DFT results

Ca3C3S in Cm / DFT-r2SCAN / energy above the convex hull 79 meV per atom / cohesive energy Ec 5.40 eV/atom / density ρ 2.56 g/cm³
WCa2SrN4 in Pmn2_1, for T = 600 K / DFT-r2SCAN / single-grain lattice thermal conductivity κl (a axis, 100 nm grain) 3.0 W/(m K) / intragrain lattice thermal conductivity along b for a grain size of 100 nm 1.8 W/(m K) / single-grain lattice thermal conductivity κl (c axis, 100 nm grain) 3.0 W/(m K)
cubic sodium tetraselenoantimonate / DFT-r2SCAN / powder SHG coefficient 28.0 pm/V / largest second-harmonic generation d coefficient for all-parallel polarisations 38.3 pm/V / index of refraction (n) 2.334 / nonlinear optical Miller delta δM 0.318 pm/V
WFeN2 in P6_3/mmc / DFT-r2SCAN / E_form -0.40 eV/atom
Mo2CaSrO8 in I-4m2 / DFT-r2SCAN / largest linear electro-optic coefficient 1.14 pm/V / (n³r)_max 5.92 pm/V / largest n³r divided by the dielectric constant along the field 0.56 pm/V
Ga2TeS2 in I41md / r2SCAN+rVV10 / pressure coefficient of the highest-frequency mode 9.6 cm-1/GPa / Grüneisen constant of the highest-frequency vibration 0.80 / minimum mode Grüneisen parameter γ_min (ω ≥ 50 cm-1) -1.4 / modulus of volume elasticity 33 GPa
AgCu3 in P4/mmm / DFT-r2SCAN / EPC constant λ 0.16 / proportion of the total e-ph coupling strength λ carried by the three lowest-lying branches 44 % / Tc 0.00 K / Tc (anisotropic) 0.00 K / Sommerfeld constant γ including the electron-phonon factor (1 + λ) 3.0 mJ/(K² mol of formula units) / spin-summed Fermi-level DOS 0.28 per eV per atom
Ni2MgO3 in P-3m1, for T = 300 K / r2SCAN+U / frequency at which the normalised accumulated lattice thermal conductivity for 100 nm crystallites reaches 50% 162 cm^-1 / frequency at which the normalised accumulated lattice thermal conductivity for 100 nm crystallites reaches 90% 365 cm^-1
CuGdBaSe3 in Cmcm, for T = 600 K / r2SCAN+rVV10 / median mean free path (MFP) of heat-conducting phonons 10 nm / median group velocity vg of the heat carriers 1.8 km/s / median heat-carrier lifetime 5.7 ps
La3ONSe2 in C2/m / DFT-r2SCAN / r.m.s. amplitude of vibration of nitrogen parallel to the a axis at 298 K 0.088 angstrom / square root of the b-axis mean-square displacement of N at 298 K 0.087 angstrom / root mean square atomic displacement (N, ∥ c, 298 K) 0.094 angstrom / r.m.s. amplitude of vibration of selenium parallel to the a axis at 298 K 0.119 angstrom / square root of the b-axis mean-square displacement of Se at 298 K 0.090 angstrom / root mean square atomic displacement (Se, ∥ c, 298 K) 0.108 angstrom
CsSr2Nb3O10 in P4/mmm, electrons / r2SCAN with spin–orbit coupling / thermopower S with 1e+18 carriers/cm³ at 600 K -493 μV/K / thermopower S with 1e+19 carriers/cm³ at 600 K -295 μV/K / thermopower S with 1e+20 carriers/cm³ at 600 K -104 μV/K
CdCu2SiTe2S2 in C2 / r2SCAN with spin–orbit coupling (remark: The undoped crystal's own electrons and holes change the coefficient by 10 μV/K or more up to 10¹⁸ per cm³ at 900 K, and the second set's often at heavier doping and lower temperature too. Those values hang on the gap, and on giving electrons and holes the same relaxation time. r2SCAN usually makes a gap too narrow. HSE06 gives these bands a gap of 1.55 eV) / S_undoped(600 K) -472 μV/K / S_undoped(900 K) -351 μV/K
Ti2In2O7 in C2/m, conduction-band electrons / HSE06 with spin–orbit coupling / maximum S²σ/τ at room temperature 15 ×10¹⁰ W/(m K² s) / maximum S²σ/τ at 600 K 33 ×10¹⁰ W/(m K² s) / maximum S²σ/τ at 900 K 45 ×10¹⁰ W/(m K² s)
L12 Cu3Pt / DFT-r2SCAN (remark: without LO-TO splitting) / top zone-centre optical mode 233 cm^-1
TiLa4O4Se4 in C2/m / DFT-HSE06 / ion-clamped dielectric constant 6.07 / index of refraction (n) 2.46 / birefringence Δn 0.457 / R (below Eg) 0.179 / αel 43.1 Å³ per formula unit
barium magnesium tetrafluoride in Cmc2_1, hole transport / r2SCAN with spin–orbit coupling (remark: The holes are so heavy that they may hop rather than move in bands, which the calculation assumes) / thermopower S with 1e+18 carriers/cm³ at 900 K 934 μV/K / thermopower S with 1e+19 carriers/cm³ at 900 K 736 μV/K / thermopower S with 1e+20 carriers/cm³ at 900 K 538 μV/K / thermopower S with 1e+21 carriers/cm³ at 900 K 339 μV/K
In8IrLa2 in P4/mmm / PBEsol with spin–orbit coupling / ωp (E ∥ a) 4.8 eV / ωp (E ∥ c) 2.9 eV
AlSrH5 in Pbcm, for T = 300 K / DFT-r2SCAN / lattice thermal conductivity along the a axis 3.2 W/(m K) / phonon thermal conductivity along b 4.8 W/(m K) / phonon thermal conductivity parallel to c 5.9 W/(m K)
HgCrO4 in Cmcm / DFT-HSE06 / ion-clamped dielectric constant 4.20 / index of refraction (n) 2.05 / birefringence Δn 0.174 / R (below Eg) 0.118 / αel 11.1 Å³ per formula unit
carborundum in P6_3mc / DFT-r2SCAN / frequency of the strongest Raman-active phonon 789 cm^-1 / percentage share of the strongest Raman line in the spectrum's area 34 / Raman scattering efficiency S of the strongest mode 52 ×10⁻⁹ per cm per sr / Raman scattering efficiency integrated over the whole spectrum 150 ×10⁻⁹ per cm per sr / average ion-clamped dielectric constant 6.61 [measured: SiC (phase not stated): electronic permittivity 6.52 (300 K)]
NdMnO3 in Pnma / r2SCAN+U (remark: 4f levels left out) / energy above the convex hull 0.0 meV per atom / density ρ 6.80 g/cm³ / total moment (4f moments not included) 4 μB per formula unit
SnCr4S8 in F-43m / DFT-r2SCAN / vibrational Helmholtz energy A_vib at 50 K 45 meV per atom / vibrational Helmholtz energy A_vib at 100 K 43 meV per atom / vibrational Helmholtz energy A_vib at 200 K 31 meV per atom / vibrational Helmholtz energy A_vib at 298 K 10 meV per atom / vibrational Helmholtz energy A_vib at 600 K -96 meV per atom / vibrational Helmholtz energy A_vib at 1000 K -296 meV per atom
Y3Ge6N11 in P4bm / DFT-r2SCAN / average ion-clamped dielectric constant 5.35
triclinic CaSi2O5, for T = 600 K / DFT-r2SCAN / cubic force at classical thermal amplitudes (% of harmonic) 17 / percent 4-phonon contribution to τ⁻¹ of heat-carrying phonons 9 / wave-like tunneling share of κL in percent 30